Calculated properties

1. amorphous WO₃ with an OH density of 4.1 nm⁻², as a model of native W oxide, reaction C4H10O3P* + H2 → BuPO3H2 + H* at a full inhibitor layer of butylphosphonic acid (bound by BuPO3H2 + OH* → PC4H10O3* + H2O; 1.4 per nm²), 1.46 nm² surface unit cell: ωB97M-V//r2SCAN+rVV10 (remark: r2SCAN+rVV10 missed its lab check on layers' densities and losses; one patch of a glass that a learned potential made; other bonds change too) reaction energy including product desorption, relative to the separated reactants 2.27 eV, energy required to desorb the gaseous product 1.22 eV
2. non-crystalline HfO₂ with 6.7 surface OH groups per square nanometer, (cyclopentadienyl)tris(dimethylamido)zirconium adsorbed on a full inhibitor layer of (dimethylamino)trimethylsilane (bound by SiMe3(NMe2) + H* → SiC3H9* + C2H7N; 2.5 per nm²), less one molecule per cell,, 1.19 nm² surface unit cell, gas-phase pressure of 10 Pa: transition-state theory on rev-vdW-DF2//r2SCAN+rVV10 (remark: not checked against measurements; one patch of a glass that a learned potential made; with estimated vibrations) log10 of the equilibrium fractional coverage by the intact molecule at 250 °C, ignoring reactions -6.4
3. pristine Pt(111), reaction [C2H3O2]* + Ru(tmm)(CO)3 → [C2H3O2]Ru(tmm)(CO)2* + CO (Ru(tmm)(CO)3 = tricarbonyl(trimethylenemethane)ruthenium) at a full inhibitor layer of acetic acid (bound by AcOH → C2H3O2* + ½ H2; 7.2 per nm²), 1.67 nm² surface unit cell, gas-phase pressure of 10 Pa: transition-state theory on r2SCAN+rVV10 (remark: not checked against measurements; an unconfirmed saddle; with estimated vibrations) Arrhenius activation energy for reaction from the adsorbed state (250 °C) 2.04 eV, log10 of the forward rate constant from the adsorbed state (s⁻¹) at 250 °C -7.9, log10 of the reverse rate constant in s⁻¹ at 250 °C 6.9, lg of the reactive collision probability at the surface at 250 °C -22.9
4. amorphous Si₃N₄ surface with 4.3 NH₂ nm⁻² and 4.3 NH nm⁻², bis(1-dimethylamino-2-propoxo)nickel adsorbed, 2.33 nm² surface unit cell: r2SCAN+rVV10 (remark: not checked against measurements; a lower, reacted state exists; one patch of a glass that a learned potential made; the slab has a lower form) molecular adsorption energy (negative if bound) -1.20 eV
5. pristine W(110), reaction HfCl4 → HfCl3* + Cl* at a full inhibitor layer of FC6H4NH2 (bound by FC6H4NH2 → C6H5NF* + ½ H2; 2.7 per nm²), less one molecule per cell,, 1.48 nm² surface unit cell: rev-vdW-DF2//r2SCAN+rVV10 (remark: not checked against measurements) reaction energy before product desorption, relative to the separated reactants -2.86 eV
6. clean TiN(100), reaction CCTBA → Co2(CO)6* + C6H10* (CCTBA = dicobalt hexacarbonyl tert-butylacetylene) at a full inhibitor layer of aniline (bound by aniline → C6H6N* + ½ H2; 4.5 per nm²), 1.78 nm² surface unit cell, gas-phase pressure of 10 Pa: transition-state theory on optB88-vdW//r2SCAN+rVV10 (remark: not checked against measurements; a surface atom is drawn up, over an unknown barrier; from a constrained structure, not a true saddle; its electronic state is in doubt; the final products' energy is unknown; the inhibitors move aside, over an unknown barrier; with estimated vibrations) log10(r_net / s⁻¹) per site at 150 °C, competing reactions neglected -57.5, log10(r_net / s⁻¹) per site at 250 °C, competing reactions neglected -47.0, log10(r_net / s⁻¹) per site at 350 °C, competing reactions neglected -39.7
7. Co(0001), with a full layer of H in fcc hollows, bis(ethylcyclopentadienyl)ruthenium adsorbed, 0.84 nm² cell, gas at 10 Pa: transition-state theory on optB88-vdW//r2SCAN+rVV10 (remark: not checked against measurements; another reaction may be faster; crowded by its periodic images) log10 of the equilibrium fractional coverage by the intact molecule at 250 °C, ignoring reactions -2.4
8. bare Ru(0001), HfCl4 adsorbed on a full inhibitor layer of CF3C2H4SH (bound by CF3C2H4SH → C3H4SF3* + ½ H2; 5.7 per nm²), less one molecule per cell,, 1.57 nm² cell: r2SCAN+rVV10 (remark: the reference layer relaxed to a lower form) smallest separation between an Hf atom of the molecule and an F atom of an inhibitor 2.88 Å, z(Hf, precursor) − z(top heavy atom, undisturbed layer) 2.0 Å, net charge of the adsorbed molecule by Bader charge analysis 0.04 e